## GeSiS2O2 (space group C2)
r2SCAN results
electron effective mass: 0.75 electron masses

## monoclinic TaLaO4, neutral oxygen-site vacancy (V_O) (site 3 of 4), periodic cell with 24 atoms
HSE06@PBE results
theoretical widest gap near the Fermi level: 3.404 eV
theoretical gap between filled and empty levels: 1.289 eV

## RuRh (space group C2/m)
r2SCAN results
theoretical band gap: 0.00 eV

## orthorhombic K3B2Ta2NbO12 (space group Amm2)
r2SCAN results
energy of mixing from K3B2Ta3O12 and K3B2Nb3O12 in the P-62m structure: 0.001 meV/atom

## trigonal Mo2SSe2Te (space group P3m1), biaxially strained by +1.6% in the (0001) plane
PBE+D3(BJ) results
lattice constant a: 3.349 Å
lattice constant c: 12.72 Å

## orthorhombic SnSSe (space group Imma)
r2SCAN results
volume: 25.4 Å³ per atom

## rhombohedral IrPd (10-11) surface (space group R-3m), film thickness 7.1 Å
PET-MAD-S 1.6 (machine-learned potential) results
surface energy: 2.19 J/m²

## Cu2Sb-type MnAlGe (space group P4/nmm)
PBE results
remark: doubtful: it includes the strain energy of another functional's geometry
formation energy: -0.21 eV per atom

## tetragonal AlInCs2Br4Cl2 (space group I4/mmm)
HSE06@PBE results
theoretical smallest direct gap: 3.350 eV

## rhombohedral ZnCu (11-20) surface (space group R-3m), film thickness 6.6 Å
PBEsol results
surface energy: 1.55 J/m²

## triclinic MoWSe4 (space group P-1), bismuth at the molybdenum position (Bi_Mo), 1/4 substitution
r2SCAN+rVV10 results
remark: doubtful
net spin moment of the cell: 1.002 μB

## monoclinic Pt2PdLi2SN8 (space group C2/m)
PBE results
mean distance from Pd to its 6 nearest neighbours: 2.081 Å
mean distance from Pt to its 6 nearest neighbours: 2.053 Å